Formula	Case	Functional	Remark	Result
4H-SiC (space group P6₃mc) with 1.56% of the Si atoms replaced by Sb (7.6×10²⁰ cm⁻³)	r2SCAN cell dimensions of the dopant-free crystal, periodic neutral dopants, h site 4-fold coordinated by C, local point group 3m, spin-orbit effects excluded	DFT (r2SCAN)	not checked against measurements; another form is close in energy, and other methods may prefer it	number of free electrons per dopant atom 1
Si (Fd-3m) with As on 1.56% of the Si sites (7.7×10²⁰ cm⁻³)	periodic array of neutral dopants, at the undoped r2SCAN lattice, no spin-orbit coupling	TASK on r2SCAN geometries	not checked against measurements	number of free electrons per dopant atom 1
β-Ga₂O₃ (C2/m) with 4.17% Zr occupancy of the Ga sublattice (N_Zr = 1.6×10²¹ cm⁻³)	ordered neutral dopants, site CN = 6 (O neighbors), undoped-host lattice (r2SCAN), site sym. m, w/o SOC	LAK on r2SCAN geometries	not checked against measurements	number of free electrons per dopant atom 1
GaN:S (P6₃mc) with [S] = 6.1×10²⁰ cm⁻³ (1.39% of N sites)	neutral dopants in a periodic supercell, undoped r2SCAN lattice parameters, without SOC	DFT (r2SCAN)	not checked against measurements	number of free electrons per dopant atom 1
InGaZnO₄ in the R3m structure with 11.1% W occupancy of the Zn positions (dopant density 1.4×10²¹ cm⁻³)	crystalline, separate Ga and Zn layers, periodic dopants (q = 0, site sym. m), undoped r2SCAN cell, w/o SOC	TASK on r2SCAN geometries	not checked against measurements; one dopant per cell can't show mixed charge states	number of free electrons per dopant atom 2
Lu-substituted ZnO (P63mc, Zn-site dopant fraction 6.25%, dopant concentration 2.6×10²¹ cm⁻³)	neutral dopants in a periodic supercell, undoped r2SCAN lattice parameters, without SOC	HSE06 on r2SCAN geometries	not checked against measurements	number of free electrons per dopant atom 1; theoretical band gap Eg of the undoped host 2.514 eV
InGaZnO4 (R3m) with Ta on 6.25% of the Ga sites (7.7×10²⁰ cm⁻³)	crystal with Ga and Zn in separate layers, periodic array of neutral dopants, at the undoped r2SCAN lattice, no spin-orbit coupling	DFT (r2SCAN)	not checked against measurements	number of free electrons per dopant atom 2
N-doped 3C-SiC (F-43m, 7.6×10²⁰ cm⁻³, 1.56% of C sites substituted)	neutral dopants in a periodic supercell, undoped r2SCAN lattice parameters, without SOC	DFT (r2SCAN)	not checked against measurements	number of free electrons per dopant atom 1
heavily doped β-Ga₂O₃ (C2/m) in which Zr occupies 1.67% of the Ga positions (N_Zr = 6.3×10²⁰ cm⁻³)	uncharged dopants in a regular array, each next to 6 oxygen atoms, r2SCAN lattice as before doping, SOC ignored	LAK on r2SCAN geometries	not checked against measurements	number of free electrons per dopant atom 1
InGaZnO4 (R3m) with Zr on 11.1% of the Ga sites (1.4×10²¹ cm⁻³)	crystal with Ga and Zn in separate layers, periodic array of neutral dopants, at the undoped r2SCAN lattice, no spin-orbit coupling	HSE06 on r2SCAN geometries	not checked against measurements	number of free electrons per dopant atom 1; theoretical band gap Eg of the undoped host 2.995 eV
bismuth-doped SiGe (F-43m) with a dopant concentration of 3.7×10²⁰ atoms/cm³ (1.56% of the silicon replaced)	ordered alloy, neutral dopants in a periodic supercell, undoped r2SCAN lattice parameters, without SOC	DFT (r2SCAN)	not checked against measurements	number of free electrons per dopant atom 1
diamond-structure Ge (Fd-3m) in which Te replaces 1.85% of the atoms (N_Te = 8.1×10²⁰ cm⁻³)	periodic dopants in the neutral charge state, undoped r2SCAN lattice vectors, spin-orbit effects omitted, bottom of the conduction band taken at L	TASK on r2SCAN geometries	not checked against measurements	number of free electrons per dopant atom 2
diamond-structure Si (Fd-3m) in which As replaces 0.463% of the atoms (N_As = 2.3×10²⁰ cm⁻³)	neutral dopants in a periodic supercell, undoped r2SCAN lattice parameters, without SOC	TASK on r2SCAN geometries	not checked against measurements	number of free electrons per dopant atom 1
Zr-substituted ZnO (P63mc, Zn-site dopant fraction 6.25%, dopant concentration 2.6×10²¹ cm⁻³)	neutral dopants in a periodic supercell, undoped r2SCAN lattice parameters, without SOC	LAK on r2SCAN geometries	not checked against measurements	number of free electrons per dopant atom 2
phosphorus-doped 4H-SiC (P6_3mc) containing 1.0×10²¹ cm⁻³ of substitutional P_C (2.08% of that sublattice)	r2SCAN cell dimensions of the dopant-free crystal, periodic neutral dopants, h site 4-fold coordinated by Si, local point group 3m, spin-orbit effects excluded	HSE06 on r2SCAN geometries	not checked against measurements; another form is close in energy, and other methods may prefer it	number of free electrons per dopant atom 1
R3m phase of InGaZnO₄ with fluorine impurities occupying 1.56% of the oxygen lattice sites (7.7×10²⁰ per cm³)	crystal with Ga and Zn in separate layers, periodic array of neutral dopants, site beside 1 Ga and 3 Zn, at the undoped r2SCAN lattice, site symmetry 3m, no spin-orbit coupling	LAK on r2SCAN geometries	not checked against measurements; another form is close in energy, and other methods may prefer it	number of free electrons per dopant atom 1
2H-MoS₂:Re (P63/mmc, 12.5% Mo-site substitution, [Re] = 2.3×10²¹ cm⁻³)	bulk layered host at its undoped r2SCAN+rVV10 lattice constants, regularly spaced neutral dopants, without spin-orbit effects	TASK on r2SCAN+rVV10 geometries	not checked against measurements	number of free electrons per dopant atom 1
3C-SiC (F-43m) containing 3.0×10²¹ cm⁻³ of substitutional As_C (6.25% of the C sublattice)	neutral dopants in a periodic supercell, undoped r2SCAN lattice parameters, without SOC	TASK on r2SCAN geometries	not checked against measurements	number of free electrons per dopant atom 1
R3m phase of InGaZnO₄ with titanium impurities occupying 6.25% of the zinc lattice sites (7.7×10²⁰ per cm³)	crystal with separate Ga and Zn layers, neutral dopants in a periodic supercell, undoped r2SCAN lattice parameters, without SOC	LAK on r2SCAN geometries	not checked against measurements	number of free electrons per dopant atom 2
InP (F-43m) with Se on 6.25% of the P sites (1.2×10²¹ cm⁻³)	periodic array of neutral dopants, at the undoped r2SCAN+rVV10 lattice, no spin-orbit coupling	DFT (r2SCAN)	not checked against measurements	number of free electrons per dopant atom 1
phosphorus-doped SiGe (F-43m) with a dopant concentration of 3.7×10²⁰ atoms/cm³ (1.56% of the germanium replaced)	ordered alloy, neutral dopants in a periodic supercell, undoped r2SCAN lattice parameters, without SOC	LAK on r2SCAN geometries	not checked against measurements	number of free electrons per dopant atom 1
4H-SiC (P63mc) with P on 0.781% of the C sites (3.8×10²⁰ cm⁻³)	periodic array of neutral dopants, site beside 4 Si (quasi-cubic), at the undoped r2SCAN lattice, site symmetry 3m, no spin-orbit coupling	DFT (r2SCAN)	not checked against measurements; another form is close in energy, and other methods may prefer it	number of free electrons per dopant atom 1
InGaZnO₄ in the R3m structure with 25% La occupancy of the Zn positions (dopant density 3.1×10²¹ cm⁻³)	crystal with separate Ga and Zn layers, neutral dopants in a periodic supercell, undoped r2SCAN lattice parameters, without SOC	DFT (r2SCAN)	not checked against measurements	number of free electrons per dopant atom 1
InP (F-43m) with S on 3.12% of the P sites (6.1×10²⁰ cm⁻³)	periodic array of neutral dopants, at the undoped r2SCAN+rVV10 lattice, no spin-orbit coupling	HSE06 on r2SCAN geometries	not checked against measurements	number of free electrons per dopant atom 1; theoretical band gap Eg of the undoped host 1.393 eV
Bi-doped 3C-SiC (F-43m, 4.5×10²⁰ cm⁻³, 0.926% of C sites substituted)	neutral dopants in a periodic supercell, undoped r2SCAN lattice parameters, without SOC	DFT (r2SCAN)	not checked against measurements	number of free electrons per dopant atom 1
InGaZnO₄ in the R3m structure with 25% Y occupancy of the Zn positions (dopant density 3.1×10²¹ cm⁻³)	crystal with separate Ga and Zn layers, neutral dopants in a periodic supercell, undoped r2SCAN lattice parameters, without SOC	LAK on r2SCAN geometries	not checked against measurements	number of free electrons per dopant atom 1
InP (space group F-43m) doped with Sn to 1.2×10²¹ cm⁻³ (6.25% substitution of In)	periodic doping, neutral charge state, lattice vectors held at pristine r2SCAN+rVV10 values, SOC off	DFT (r2SCAN)	not checked against measurements; one dopant per cell can't show mixed charge states	number of free electrons per dopant atom 1
antimony-doped 4H-SiC (P6_3mc) containing 3.0×10²¹ cm⁻³ of substitutional Sb_Si (6.25% of that sublattice)	ordered neutral k-site dopants, 4 C neighbors, undoped-host lattice (r2SCAN), site sym. 3m, w/o SOC	HSE06 on r2SCAN geometries	not checked against measurements; another form is close in energy, and other methods may prefer it	number of free electrons per dopant atom 1
InGaZnO4 (R3m) with Nb on 11.1% of the Ga sites (1.4×10²¹ cm⁻³)	crystal with Ga and Zn in separate layers, periodic array of neutral dopants, at the undoped r2SCAN lattice, site symmetry m, no spin-orbit coupling	HSE06 on r2SCAN geometries	not checked against measurements; another form is close in energy, and other methods may prefer it; one dopant per cell can't show mixed charge states	number of free electrons per dopant atom 1
GaN (P63mc) with O on 6.25% of the N sites (2.7×10²¹ cm⁻³)	periodic array of neutral dopants, at the undoped r2SCAN lattice, no spin-orbit coupling	TASK on r2SCAN geometries	not checked against measurements	number of free electrons per dopant atom 1
InGaZnO₄ in the R3m structure with 25% Zr occupancy of the In positions (dopant density 3.1×10²¹ cm⁻³)	crystal with separate Ga and Zn layers, neutral dopants in a periodic supercell, undoped r2SCAN lattice parameters, without SOC	TASK on r2SCAN geometries	not checked against measurements	number of free electrons per dopant atom 1
B-substituted ZnO (P63mc, Zn-site dopant fraction 6.25%, dopant concentration 2.6×10²¹ cm⁻³)	neutral dopants in a periodic supercell, undoped r2SCAN lattice parameters, without SOC	LAK on r2SCAN geometries	not checked against measurements	number of free electrons per dopant atom 1